Task: estimate the PET-MAD-S 1.6 (machine-learned potential) result for ordered Ge0.5Sn0.5S2 in I-4, No. 82.
Answer: c44 21.88 GPa, isotropic Poisson ratio (VRH) 0.174, polycrystalline longitudinal sound velocity 2.830 km/s, S-wave velocity of the polycrystalline material 1.779 km/s and Debye temperature derived from elastic moduli 196.0 K

Task: estimate the PET-MAD-S 1.6 (machine-learned potential) result for Au5PZr in P4/mmm, No. 123.
Answer: c44 8.42 GPa and isotropic Poisson ratio (VRH) 0.448

Q: What does DFT (PBEsol) give for AgBHg2Se4 in I-4, No. 82?
A: The c44 is 23.73 GPa, the isotropic Poisson ratio (VRH) is 0.367, the polycrystalline longitudinal sound velocity is 3.453 km/s, the S-wave velocity of the polycrystalline material is 1.581 km/s and the Debye temperature derived from elastic moduli is 185.3 K.

Task: estimate the EAM (force field) result for Ag4Pd4Pt in I4/mmm, No. 139.
Answer: c44 64.73 GPa, maximum zone-centre vibrational frequency of the computational cell 177.9 cm⁻¹, ΔE_mix vs. I4/mmm Pd5Ag4 and I4/mmm Pt5Ag4 7.092 meV atom⁻¹, isotropic Poisson ratio (VRH) 0.370, polycrystalline longitudinal sound velocity 4.055 km/s and S-wave velocity of the polycrystalline material 1.843 km/s